Formula; Space group; Case; Theory; Remark; Result
pyrochlore Ca2Nb2O7; -; point defect Cu_Nb, 1 in 8; DFT (r2SCAN); doubtful: the moment doesn't fit the electron count, so bands are partly filled on this k-mesh; "net spin moment of the cell 0.667 μB; largest spin moment on one atom 0.231 μB"
Mo2SSe2Te; -; neutral point defect V_Mo (next to 2 S, 2 Se and 2 Te) in a sheet, 36-atom cell, from the pure elements; PET-MAD-S 1.6 (machine-learned potential); -; formation energy 4.2 eV
MoRu2Si; P4/mmm; -; hybrid DFT (HSE06); -; "density of states within about 0.2 eV of the Fermi level 0.393 states/eV per atom; mean Fermi velocity 7.175 10⁵ m/s"
Ti3C2Si; P63/mmc; S substituting for C, 1 in 16; hybrid DFT (HSE06); -; density of states within about 0.4 eV of the Fermi level 0.267 states/eV per atom
Sr2NiCuP2 (11-20) surface; P-6m2; 7.9 Å film; AM05; -; work function 2.8 eV
Ni2Cu3Al3; P-62m; In substituting for Al, 1 in 9; DFT (r2SCAN); -; substitution energy 1.3 eV
PtPd2Te3Se3; R3; atomically thin sheet, 2 layers; r²SCAN+rVV10; -; calculated band gap 0.0 eV
HfZrTi2Si8; Pm; neutral Si vacancy (site 6 of 8), 24-atom cell, from the pure elements; DFT (PBEsol); -; formation energy 1.4 eV